{"compound": "Ag at the Σ11 (113)[1-10] symmetric tilt grain boundary of fcc Cu", "system": "one solute atom per 0.85 nm²", "method": "r²SCAN", "remark": "not checked against measurements", "solute segregation energy at the fracture surface, lowest-energy site of both surfaces, relative to a substitutional site in bulk Cu (negative means attraction to the surface) [eV]": -0.76}
{"compound": "Ag segregated to the coincidence interface between Cu(111) and Ru(0001)", "system": "one solute atom per 0.72 nm², matched at 13:12 surface cells, rotated by 16.1°, Ru strained by -2.7% and -2.7%", "method": "r²SCAN", "remark": "not checked against measurements; an idealized interface, with no sites tried inside the Ru; the conductor would break within itself first", "E_seg,FS (solute, bulk Cu substitutional site to Cu fracture surface, negative if bound) [eV]": -0.58}
{"compound": "F at the coincidence interface of Cu(111) with Ta-terminated WC-type TaN(0001)", "system": "one solute atom per 0.66 nm², matched at 4:3 surface cells, rotated by 30°, TaN strained by -0.6% and -0.6%", "method": "r²SCAN", "remark": "not checked against measurements; an idealized interface, with no sites tried inside the TaN; the two sides sheared, so it depends on the coverage; the host has moments that may be an artifact; the conductor would break within itself first", "E_seg^FS, solute from a bulk substitutional site in Cu to the TaN fracture surface (negative = binding) [eV]": -4.45}
{"compound": "Ag at the Cu(111)/β-Si3N4(0001) coincidence interface", "system": "one solute atom per 0.50 nm², matched at 9:1 surface cells, rotated by 0°, Si3N4 strained by -0.3% and -0.3%", "method": "r²SCAN", "remark": "not checked against measurements; an idealized interface, with no sites tried inside the Si3N4; may not be fully relaxed; the conductor would break within itself first; the fracture surfaces are metastable; includes a transfer of charge that parted faces wouldn't have", "E_seg^FS, solute from a bulk substitutional site in Cu to the Si3N4 fracture surface (negative = binding) [eV]": -0.02}
{"compound": "In-doped Cu(111)/bcc Ta(110) coincidence interface", "system": "one solute atom per 0.78 nm², matched at 14:10 surface cells, rotated by 10.2°, Ta strained by 3.1% and -2.7%", "method": "r²SCAN", "remark": "not checked against measurements; an idealized interface, with no sites tried inside the Ta; the conductor would break within itself first", "free-surface segregation energy E_seg (substitutional site in bulk Cu → Ta fracture surface, negative if bound) [eV]": -0.80}
{"compound": "In at the Cu(111)/3C-SiC(111) coincidence interface with Si-terminated SiC", "system": "one solute atom per 0.72 nm², matched at 13:9 surface cells, rotated by 13.9°, SiC strained by -1.4% and -1.4%", "method": "r²SCAN", "remark": "not checked against measurements; an idealized interface, with no sites tried inside the SiC; the conductor would break within itself first", "E_seg,FS (solute, bulk Cu substitutional site to Cu fracture surface, negative if bound) [eV]": -1.23}
{"compound": "Ag segregated to the coincidence interface between Cu(001) and TiN(001)", "system": "one solute atom per 0.83 nm², matched at 13:9 surface cells, rotated by 33.7°, TiN strained by 1.5% and 1.5%", "method": "r²SCAN", "remark": "not checked against measurements; an idealized interface, with no sites tried inside the TiN", "E_seg^FS, solute from a bulk substitutional site in Cu to the TiN fracture surface (negative = binding) [eV]": 1.06}